Computed values

single Ag adatom on one-layer MoS$_{2}$ | DFT (PBEsol) (remark: the same calculation in r2SCAN+rVV10 missed its lab check on metal adatoms) | adatom adsorption energy E$_{ads}$ (gas-phase atom as zero, negative if bound) -0.823 eV
single chromium adatom on bare TiN(111) ending in Ti | rev-vdW-DF2 (remark: the same calculation in r2SCAN+rVV10 missed its lab check on metal adatoms; the program warned about an electronic state) | adatom adsorption energy E$_{ads}$ (gas-phase atom as zero, negative if bound) -3.215 eV
a single Cu adatom on Rh(111) | RPBE (remark: the same calculation in r2SCAN+rVV10 missed its lab check on metal adatoms) | adatom adsorption energy E$_{ads}$ (gas-phase atom as zero, negative if bound) -2.582 eV
single Au adatom on the Pd(111) surface | DFT (PBEsol) (remark: the same calculation in r2SCAN+rVV10 missed its lab check on metal adatoms) | adatom adsorption energy E$_{ads}$ (gas-phase atom as zero, negative if bound) -3.155 eV
a single Al adatom on one layer of pseudomorphic Al on Cu(111) | DFT (PBEsol) (remark: the same calculation in r2SCAN+rVV10 missed its lab check on metal adatoms; the adatom is metastable, as it's lower once it enters or rearranges the surface; the adatom is partly embedded, or the surface buckles under it; the added element's arrangement is assumed) | adatom adsorption energy E$_{ads}$ (gas-phase atom as zero, negative if bound) -3.227 eV
Mo adatom on pseudomorphic 2 ML Ag/Ru(0001) | RPBE (remark: the same calculation in r2SCAN+rVV10 missed its lab check on metal adatoms; a lower site may have been missed; the adatom is metastable, as it's lower once it enters or rearranges the surface; the added element's arrangement is assumed) | adatom adsorption energy E$_{ads}$ (gas-phase atom as zero, negative if bound) -2.604 eV
Nb/Nb(2 ML)/Mo(110) (single adatom, pseudomorphic film) | r2SCAN+rVV10 (remark: this method missed its lab check on metal adatoms; functionals disagree on its spin; the added element's arrangement is assumed) | adatom adsorption energy E$_{ads}$ (gas-phase atom as zero, negative if bound) -4.930 eV
single Pd adatom on the W(211) surface | RPBE (remark: the same calculation in r2SCAN+rVV10 missed its lab check on metal adatoms) | adatom adsorption energy E$_{ads}$ (gas-phase atom as zero, negative if bound) -4.136 eV